DFT results

crystal & space group & system & functional & remark & result \\
\hline
Pt$_2$CoCr & #123 & Ir$_{Co}$, 1 out of 8 & SCAN+rVV10 & - & density of states within about 0.4 eV of the Fermi energy 0.870 states/eV per atom; spin polarization P close to the Fermi level 10.11 %; total spin moment m$_s$ of the cell 38.24 μB; highest spin moment of any atom 3.006 μB \\
ZnMg$_5$Ca$_8$ & #65 & - & DFT (PBEsol) & - & density of states within about 0.4 eV of the Fermi energy 0.804 states/eV per atom; excess enthalpy over a mechanical mixture of I4/mmm Ca$_4$Mg$_3$ and I4/mmm Ca$_4$Zn$_3$ 3.666 meV per atom \\
AlAu$_2$Ba$_6$ & #69 & neutral V$_{Ba}$ (9-fold site), 27-atom simulation cell & HSE06 hybrid DFT & - & density of states within about 0.4 eV of the Fermi energy 0.755 states/eV per atom \\
B1 indium monoselenide & - & Sc$_{In}$, x_Sc = 12.5% & PBEsol+SOC & doubtful: the k-mesh, or the interpolation on it, may be too coarse & density of states within about 0.4 eV of the Fermi energy 0.412 states/eV per atom \\
MoW$_2$TaAs$_6$ & #8 & neutral V$_{W}$ (8-fold site), 30-atom simulation cell & DFT (PBEsol) & - & density of states within about 0.4 eV of the Fermi energy 0.442 states/eV per atom \\
PtCoW & #44 & - & vdW-DF2 & - & density of states within about 0.4 eV of the Fermi energy 0.877 states/eV per atom \\
Ca4GaSb & P4/mmm & - & DFT (PBEsol) & - & density of states within about 0.4 eV of the Fermi energy 0.491 states/eV per atom \\
Ga$_3$Sr$_2$ & #43 & Sn$_{Ga}$ (10-fold site), 1 out of 18 & HSEsol & - & density of states within about 0.4 eV of the Fermi energy 0.380 states/eV per atom \\
NbTa$_4$TiC$_6$ & #156 & neutral V$_{Ta}$ (site 3 of 4), 48-atom simulation cell & DFT (PBEsol) & - & density of states within about 0.4 eV of the Fermi energy 0.302 states/eV per atom \\
NiCoFeB$_3$ & #8 & - & HISS & - & density of states within about 0.4 eV of the Fermi energy 0.177 states/eV per atom; spin polarization P close to the Fermi level -2.66 %; highest spin moment of any atom 2.433 μB \\
MgLa2Pd2 & P4/mbm & - & HSE12s & - & density of states within about 0.4 eV of the Fermi energy 0.585 states/eV per atom \\
BiY$_4$AsTe$_2$ & #10 & - & r2SCAN meta-GGA & - & density of states within about 0.4 eV of the Fermi energy 0.378 states/eV per atom \\
AlBa$_2$ & #139 & Hg$_{Al}$, 1 out of 9 & HSE06 hybrid DFT & - & density of states within about 0.4 eV of the Fermi energy 0.725 states/eV per atom \\
platinum ditelluride & #164 & Fe$_{Pt}$, 1 out of 9 & DFT-LDA & - & density of states within about 0.4 eV of the Fermi energy 0.433 states/eV per atom \\
MgLaPdSi2 & I-4m2 & neutral H interstitial, 25-atom cell & HSE03 & - & density of states within about 0.4 eV of the Fermi energy 0.206 states/eV per atom \\
CaBi2RuO6 & R3 & Pb substituting for Bi (site 1 of 2), 1 in 6 & TASK & - & density of states within about 0.4 eV of the Fermi energy 0.236 states/eV per atom; spin polarization P close to the Fermi level -99.85 %; total spin moment m$_s$ of the cell 7 μB; highest spin moment of any atom 1.919 μB \\